Task: estimate the r2SCAN result for iridium interstitial in hydrogenated silicon nitride glass (SiN:H), 20 at.% hydrogen (charge 0, mean over cells' lowest sites) (remark: the glass is a bond-switching model).
Answer: Bader effective charge of Ir, positive for electron loss -0.74 e and total magnetisation 1 μB

Task: estimate the r2SCAN+rVV10 result for the reaction Si-CH3 + HCl → Si-Cl + CH4 of one molecule with one Si-CH3 bond in amorphous carbon-doped silicon oxide (SiCOH) with a methyl/Si molar ratio of unity (represented by Si$_{22}$C$_{22}$O$_{33}$H$_{66}$) (at one 1.84 Å bond picked as typical, with the attacked Si bonded to 3 O and 1 C, and the leaving C to 3 H and 1 Si at angles of 110°, 111° and 112° to the bond, before the molecule comes) (remark: the glass is a bond-switching model).
Answer: Bader effective charge of the Si being attacked 3.17 e and atoms-in-molecules (AIM) net charge of the leaving carbon -0.76 e

Q: What does PBE0-D3(BJ)/SMD//B3LYP-D4 with no outer waters give for the aqueous equilibrium [Sb(OH)4]⁻ + C3H4O4 ⇌ [Sb(C3H2O4)(OH)2(H2O)]⁻ + H2O (ligand, in any protonation state: malonate) (remark: not checked against measurements, and ωB97M-V/SMD's mean absolute error on binding constants is 8.1 log units)?
A: The log K at 25 °C is 11.1.

Q: What does HSE06 + Boltzmann transport with a constant mean free path give for LaAuSb (space group P6$_3$/mmc, #194) (r2SCAN structure) (remark: the same calculation in r2SCAN missed its lab check; without dispersion, so weakly bound layers or chains may lie too far apart; its Fermi surface is small, so slight doping could change this greatly; this method found a gap on its coarse mesh, which may be false)?
A: The ordinary Hall coefficient R$_0$ at 295 K in a weak field parallel to a (negative for electron-like carriers) is 306 ×10⁻¹⁰ m³/C, the ordinary part of the weak-field Hall coefficient at 295 K for H//c (R$_H$ < 0 if electron-like) is 204 ×10⁻¹⁰ m³/C and the 295 K ordinary Hall coeff. (low field, avg. over directions, − for electrons, + for holes) is 272 ×10⁻¹⁰ m³/C.